Crystal  Case  Functional  Remark  Gibbs energy barrier at 80 °C (largest rise from the reactants or any minimum reached first) [kJ/mol]  Log10 of the Eyring rate per bond in s⁻¹ (80 °C, 1 mol/L of etchant)
aqueous HF₂⁻ etching of the Si–Si bond in Si(OH)₃-SiH₂BH₃⁻, a cluster model of B-doped Si  associative attack at 1 molar etchant, with 3 more water molecules included explicitly  ωB97M-V/SMD//B3LYP-D4  this method missed its lab check; the change with temperature is unreliable; continuum solvation is poor at so high a charge  136.6  -7.3